Simulation summary

C2SV4Zn [P-6m2, #187]; r²SCAN; absorption of a small sphere in water (400 to 700 nm): 16 μm²/μm³; absorption of a small sphere in water (700 to 1350 nm): 4.8 μm²/μm³
LaPd2Zn2 [I4/mmm, #139]; r²SCAN; absorption of a small sphere in water (400 to 700 nm): 22 μm²/μm³; absorption of a small sphere in water (700 to 1350 nm): 4.9 μm²/μm³